At the r2SCAN ΔSCF level, a N–F defect pair (NO–FO) in hexagonal lanthanum oxide (charge 0, on the O site with 6 La at 2.73 Å and the O site with 4 La at 2.37 to 2.45 Å, atom: F with 6 La at 2.75 to 2.87 Å, 5 O at 3.03 to 3.08 Å and 1 N at 3.18 Å, part of the defect) (remark: such values missed their lab check, which had only other elements) shows a F 1s core-level binding energy shift relative to substitutional F on the O site in charge state +1 of -0.17 eV, an initial-state contribution to the F 1s core-level shift relative to substitutional F on the O site in charge state +1 of -0.15 eV and a core-hole screening contribution to the F 1s binding-energy shift with respect to substitutional F_O with charge +1 of -0.02 eV.
At the HSE06 ΔSCF on r2SCAN geometries level, a P–F defect pair (PS–FS) in 2H-molybdenum disulfide (P6_3/mmc) (2H polytype, at the measured lattice, charge 0, atom: F with 3 Mo at 2.20 to 2.23 Å and 1 S at 2.80 Å, part of the defect) (remark: such values missed their lab check, which had only other elements) shows a F 1s core-level binding energy shift relative to substitutional F on the S site in charge state -1 of 2.15 eV.
According to RPBE ΔSCF on r2SCAN+rVV10 geometries, an F atom (in F5Mo; bonded to Mo, and to Cu of the surface; F-Mo 1.94 Å, F-surface Cu 2.14 Å; one of 2 alike) of the adsorbed product of the step MoF6 → MoF5* + F* on bare Cu(111) (coverage 1.14 per nm²) (remark: not checked against measurements; may be in another magnetic state; the product may have lower forms) has a F 1s binding energy shift relative to F bonded to Mo in gas-phase MoF6 (work function of the adsorbate-free surface added) of -4.73 eV.
According to PBEsol ΔSCF on r2SCAN+rVV10 geometries, an F atom (in F5W; bonded to W, and to Ga of the surface) of the adsorbed product of the step WF6 → WF5* + F* on bare GaN(10-10) (coverage 1.01 per nm²) (remark: not checked against measurements; the product may have lower forms) has an E_B(F 1s) − E_B(F 1s, F bonded to W in WF6 gas) of -2.54 eV.
According to HSE06 ΔSCF on r2SCAN geometries, a F–Al defect pair (FO–AlTi) in antiferrodistortive strontium titanate (charge 0, on the O site with 2 Ti at 1.96 Å and 4 Sr at 2.76 Å, atom: F with 1 Al at 1.95 Å, 1 Ti at 2.21 Å and 4 Sr at 2.71 to 2.84 Å, part of the defect) (remark: such values missed their lab check, which had only other elements) has a F 1s core-level binding energy shift relative to substitutional F on the O site in charge state +1 of 0.06 eV.
According to CCSD(T) with a fixed core hole on r2SCAN+rVV10 geometries, an F atom (bonded to B; one of 3 alike) of gaseous boron trifluoride (BF3) (single molecule in vacuum) has an E_B(F 1s) − E_B(F 1s, F bonded to H in HF gas) of 0.58 eV.
At the r2SCAN ΔSCF on r2SCAN+rVV10 geometries level, an F atom (bonded to Si; one of 2 alike) of intact adsorbed SiF2 on O-precovered Ru(0001) (0.25 ML, hcp sites, 2×2) (θ = 0.99 nm⁻²) (remark: not checked against measurements; a bond of the surface opens) shows a F 1s binding energy shift relative to F bonded to Si in gas-phase SiF2 (work function of the adsorbate-free surface added) of -2.86 eV, a F 1s BE shift, initial-state part (adsorbate-free surface WF added, reference: F bonded to Si in gas-phase SiF2) of -0.57 eV and a F 1s BE shift due to final-state effects, referenced to F bound to Si in SiF2 vapor (WF of the adsorbate-free surface added to the BE) of -2.29 eV.
At the HSE06 ΔSCF on r2SCAN+rVV10 geometries level, an F atom (in F3Si; bonded to Si; one of 3 alike) of reacted SiF4 (split into F3Si (on Ge) and F (on Si)) on bare Si0.5Ge0.5(100) slab with surface dimers buckled in a p(2 × 2) pattern (θ = 0.82 nm⁻²) (remark: not checked against measurements; one random arrangement of the alloy; other products may be lower) shows an E_B(F 1s) − E_B(F 1s, F bonded to Si in SiF4 gas) of -2.94 eV.
At the RPBE ΔSCF on r2SCAN+rVV10 geometries level, an F atom (bonded to C; one of 6 alike) of intact adsorbed hexafluoroacetylacetone (enol) on TiN(111) covered by 2/3 ML O + 1/3 ML OH, both on the N sites that continue the bulk lattice (θ = 1.08 nm⁻²) (remark: not checked against measurements; an idealized termination; a bond of the surface opens) shows a core-level F 1s binding-energy shift (relative to F bonded to C in gaseous Hhfac, a mean over 6 such atoms, after adding the adsorbate-free surface's work function) of -3.06 eV.
At the r2SCAN ΔSCF on r2SCAN+rVV10 geometries level, an F atom (bonded to B; accepting an H bond from O; one of 2 alike) of intact adsorbed BF3 on hydroxylated monoclinic HfO2(001) surface (7.6 bridging OH/nm²) (θ = 0.95 nm⁻²) (remark: not checked against measurements) shows an E_B(F 1s) − E_B(F 1s, F bonded to B in BF3 gas) of -3.59 eV, a F 1s CLS in the initial-state approximation, relative to F bonded to B in isolated BF3 molecules of -1.83 eV and an electronic relaxation part of the fluorine 1s XPS shift, referenced to F attached to B in BF3 vapour of -1.76 eV.
According to PBEsol ΔSCF on r2SCAN+rVV10 geometries, an F atom (bonded to B) of intact adsorbed BF3 on hydroxylated w-ZnO(0001) with a bridging OH coverage of 5.6 nm⁻² (θ = 0.92 nm⁻²) (remark: not checked against measurements; the slab has an unscreened polarization field; a bond of the surface opens) has an E_B(F 1s) − E_B(F 1s, F bonded to B in BF3 gas) of -5.61 eV.
At the PBEsol ΔSCF on r2SCAN+rVV10 geometries level, an F atom (bonded to In of the surface) of the adsorbed product of the step WF6 → WF5* + F* on clean (110) surface of InP (θ = 0.68 nm⁻²) (remark: not checked against measurements; the product may have lower forms) shows an E_B(F 1s) − E_B(F 1s, F bonded to W in WF6 gas) of -5.87 eV.